formula & case & method & remark & result \\
\hline
Langmuir–Hinshelwood step acac(a) + H2O(a) → Hacac(a) + OH(a) over Ir(100) & Hacac: acetylacetone (enol), acac: acetylacetonate & harmonic transition-state theory on r2SCAN+rVV10//rev-vdW-DF2 & the same calculation in rev-vdW-DF2 missed its lab check on barriers & log₁₀(k_1/s⁻¹), forward step, per site with θ = 1 for each adsorbed reactant, T = 200 °C 5.4; log₁₀(k_1/s⁻¹), forward step, per site with θ = 1 for each adsorbed reactant, T = 300 °C 6.3; log₁₀(k_1/s⁻¹), forward step, per site with θ = 1 for each adsorbed reactant, T = 400 °C 7.0; log10 of the site-normalized backward rate constant in s⁻¹ at unit coverages, 300 °C 5.1 \\
reaction of adsorbed Co(tmeda)Cl2 with adsorbed SiI3 to give adsorbed Co(tmeda)Cl and adsorbed SiClI3 on Si-terminated CoSi2(111) & tmeda: tetramethylethylenediamine & harmonic transition-state theory on optB88-vdW//rev-vdW-DF2 & the same calculation in rev-vdW-DF2 missed its lab check on barriers; close to its periodic image, so may depend on the cell's size; the path may rise further; the barrier may be far too high, as the path may not begin at the reactant's lowest pose; only an estimate, as no saddle converged & log₁₀(k_1/s⁻¹), forward step, per site with θ = 1 for each adsorbed reactant, T = 200 °C -5.3; log₁₀(k_1/s⁻¹), forward step, per site with θ = 1 for each adsorbed reactant, T = 300 °C -2.2; log₁₀(k_1/s⁻¹), forward step, per site with θ = 1 for each adsorbed reactant, T = 400 °C 0.0 \\
reaction Al(hfac)Cl2* → AlCl2* + hfac* on Al/Cu-terminated η2-CuAl(001) (axes b < c < a) & hfac: hexafluoroacetylacetonate & harmonic transition-state theory on rev-vdW-DF2 & this method missed its lab check on barriers & decadic logarithm of the forward rate coefficient in s⁻¹ at 200 °C -2.0; decadic logarithm of the forward rate coefficient in s⁻¹ at 300 °C 0.7; decadic logarithm of the forward rate coefficient in s⁻¹ at 400 °C 2.7; log10 of the site-normalized backward rate constant in s⁻¹ at unit coverages, 300 °C 6.6; common logarithm of the reaction probability per molecule striking the surface from the gas at 300 °C 0.0 \\
the reaction CHNC(CH3)NC* → CH3C(N)NC* + CH* on Al/Ru-terminated RuAl(110) & - & harmonic transition-state theory on r2SCAN+rVV10//rev-vdW-DF2 & the same calculation in rev-vdW-DF2 missed its lab check on barriers; the slab's lower magnetic state isn't used & decadic logarithm of the forward rate coefficient in s⁻¹ at 200 °C 1.5; decadic logarithm of the forward rate coefficient in s⁻¹ at 300 °C 3.5; decadic logarithm of the forward rate coefficient in s⁻¹ at 400 °C 5.0; log10 of the site-normalized backward rate constant in s⁻¹ at unit coverages, 300 °C -0.7 \\
reaction Co(tmeda)Cl2* → Co(CH3N(CH2)CH2CH2N(CH3)CH3)Cl2* + H* on Co/Si-terminated CoSi(100) precovered with 14.1 Si per nm² & 1.56 nm² cell, tmeda: tetramethylethylenediamine & harmonic transition-state theory on optB88-vdW//rev-vdW-DF2 & the same calculation in rev-vdW-DF2 missed its lab check on clean surfaces' barriers; the surface itself rearranges; an adsorbed state may be short-lived; may be too fast, as any rise to the separated fragments isn't counted & decadic logarithm of the forward rate coefficient in s⁻¹ at 200 °C -1.4; decadic logarithm of the forward rate coefficient in s⁻¹ at 300 °C 1.4; decadic logarithm of the forward rate coefficient in s⁻¹ at 400 °C 3.3 \\
reaction Me-amd* → CH3NC(CH3)NCH2* + H* on Ru(10-15) precovered with 23.6 B per nm² & 1.35 nm² cell, Me-amd: N,N'-dimethylacetamidinate & harmonic transition-state theory on RPBE//rev-vdW-DF2 & the surface itself rearranges; the layer rearranges into a higher form than its reference, and a lower one may exist; the barrier may be far too high, as the path may not begin at the reactant's lowest pose; the search may have missed a lower arrangement of the layer; the barrier may be too low, as DFT didn't follow the whole path & decadic logarithm of the forward rate coefficient in s⁻¹ at 200 °C -2.9; decadic logarithm of the forward rate coefficient in s⁻¹ at 300 °C -0.3; decadic logarithm of the forward rate coefficient in s⁻¹ at 400 °C 1.6 \\
reaction AlF2* → AlF* + F* on Al-terminated D023-ZrAl3(110) & - & harmonic transition-state theory on r2SCAN+rVV10//rev-vdW-DF2 & the same calculation in rev-vdW-DF2 missed its lab check on barriers & decadic logarithm of the forward rate coefficient in s⁻¹ at 200 °C 6.3; decadic logarithm of the forward rate coefficient in s⁻¹ at 300 °C 7.5; decadic logarithm of the forward rate coefficient in s⁻¹ at 400 °C 8.3; log10 of the site-normalized backward rate constant in s⁻¹ at unit coverages, 300 °C 9.6 \\
reaction H2* → 2 H* on Ni-precovered (13.0 nm⁻²), Si-terminated NiSi2(111) & lateral cell area: 1.15 nm² & harmonic transition-state theory on r2SCAN+rVV10//rev-vdW-DF2 & the same calculation in rev-vdW-DF2 missed its lab check on clean surfaces' barriers & decadic logarithm of the forward rate coefficient in s⁻¹ at 200 °C 8.4; decadic logarithm of the forward rate coefficient in s⁻¹ at 300 °C 9.1; decadic logarithm of the forward rate coefficient in s⁻¹ at 400 °C 9.6; log10 of the site-normalized backward rate constant in s⁻¹ at unit coverages, 300 °C 10.6; common logarithm of the reaction probability per molecule striking the surface from the gas at 300 °C -0.1 \\
the reaction CH3CH(CH3)NCHCH* → CH3C(CH3)NCHCH* + H* on Al-terminated NiAl(100) & - & harmonic transition-state theory on optB88-vdW//rev-vdW-DF2 & the same calculation in rev-vdW-DF2 missed its lab check on barriers & decadic logarithm of the forward rate coefficient in s⁻¹ at 200 °C 4.8; decadic logarithm of the forward rate coefficient in s⁻¹ at 300 °C 6.1; decadic logarithm of the forward rate coefficient in s⁻¹ at 400 °C 7.0; log10 of the site-normalized backward rate constant in s⁻¹ at unit coverages, 300 °C 6.7 \\
reaction Hf(CH3OH)(MeCp)2N* → Hf(MeCp)2N* + CH3OH* on Hf/N-terminated HfN(100) & - & harmonic transition-state theory on rev-vdW-DF2 & this method missed its lab check on barriers & decadic logarithm of the forward rate coefficient in s⁻¹ at 200 °C 11.6; decadic logarithm of the forward rate coefficient in s⁻¹ at 300 °C 11.7; decadic logarithm of the forward rate coefficient in s⁻¹ at 400 °C 11.8 \\
reaction Mo(N(CH3)2)4* → Mo(CH3NCH2)(N(CH3)2)3* + H* on Mo(321) precovered with 3.0 N(CH3)2 per nm² & lateral cell area: 1.67 nm² & harmonic transition-state theory on rev-vdW-DF2 & this method missed its lab check on clean surfaces' barriers; may be too fast, as any rise to the separated fragments isn't counted & decadic logarithm of the forward rate coefficient in s⁻¹ at 200 °C 9.2; decadic logarithm of the forward rate coefficient in s⁻¹ at 300 °C 9.8; decadic logarithm of the forward rate coefficient in s⁻¹ at 400 °C 10.3; log₁₀ of the reaction probability per gas-surface collision at 300 °C, without blocking by the layer 0.0 \\
reaction Al(N(CH3)2)(Me-amd)* → Al(Me-amd)* + N(CH3)2* on Al/Cu-terminated θ-CuAl2(101) & Me-amd: N,N'-dimethylacetamidinate & harmonic transition-state theory on optB88-vdW//rev-vdW-DF2 & the same calculation in rev-vdW-DF2 missed its lab check on barriers & decadic logarithm of the forward rate coefficient in s⁻¹ at 200 °C 5.4; decadic logarithm of the forward rate coefficient in s⁻¹ at 300 °C 6.8; decadic logarithm of the forward rate coefficient in s⁻¹ at 400 °C 7.8; log10 of the site-normalized backward rate constant in s⁻¹ at unit coverages, 300 °C 10.6 \\
reaction Rh(EtCp)(cod)* → Rh(EtCp)* + cod* on Rh(111) precovered with 7.6 O per nm² & 1.57 nm² cell, cod: 1,5-cyclooctadiene & harmonic transition-state theory on optB88-vdW//rev-vdW-DF2 & the same calculation in rev-vdW-DF2 missed its lab check on clean surfaces' barriers; includes a transfer of charge that depends on the cell, and is probably overstated; the layer has a lower arrangement that the search missed; the search may have missed a lower arrangement of the layer; the path may rise further; only an estimate, as no saddle converged; may be too fast, as any rise to the separated fragments isn't counted & decadic logarithm of the forward rate coefficient in s⁻¹ at 200 °C -0.4; decadic logarithm of the forward rate coefficient in s⁻¹ at 300 °C 2.0; decadic logarithm of the forward rate coefficient in s⁻¹ at 400 °C 3.7 \\
step HCl* → Cl* + H* on the Si-terminated NbSi2(10-12) surface with a Cl precoverage of 9.1 nm⁻² & lateral cell area: 1.53 nm² & harmonic transition-state theory on RPBE//rev-vdW-DF2 & the surface itself rearranges; the layer rearranges into a lower form than its reference; the layer has a lower arrangement that the search missed; counts from the reactant's rearranged layer; the search may have missed a lower arrangement of the layer; may include a further rebuilding of the surface & decadic logarithm of the forward rate coefficient in s⁻¹ at 200 °C -3.5; decadic logarithm of the forward rate coefficient in s⁻¹ at 300 °C -1.0; decadic logarithm of the forward rate coefficient in s⁻¹ at 400 °C 0.7 \\
the reaction Mo(NH2)Cl5* + H* → Mo(NH2)Cl4* + HCl* on Mo/N-terminated β-Mo2N(001) & - & harmonic transition-state theory on RPBE//rev-vdW-DF2 & a much lower path may exist; only an estimate, as no saddle converged & log₁₀(k_1/s⁻¹), forward step, per site with θ = 1 for each adsorbed reactant, T = 200 °C -1.9; log₁₀(k_1/s⁻¹), forward step, per site with θ = 1 for each adsorbed reactant, T = 300 °C 0.6; log₁₀(k_1/s⁻¹), forward step, per site with θ = 1 for each adsorbed reactant, T = 400 °C 2.3; log10 of the site-normalized backward rate constant in s⁻¹ at unit coverages, 300 °C -7.3 \\
reaction HCl* → Cl* + H* on Ni-terminated δ-Ni2Si(100) (axes b < a < c) precovered with 3.8 SiCl per nm² & lateral cell area: 1.05 nm² & harmonic transition-state theory on optB88-vdW//rev-vdW-DF2 & the same calculation in rev-vdW-DF2 missed its lab check on clean surfaces' barriers & decadic logarithm of the forward rate coefficient in s⁻¹ at 200 °C 11.8; decadic logarithm of the forward rate coefficient in s⁻¹ at 300 °C 11.8; decadic logarithm of the forward rate coefficient in s⁻¹ at 400 °C 11.9; log10 of the site-normalized backward rate constant in s⁻¹ at unit coverages, 300 °C 6.5 \\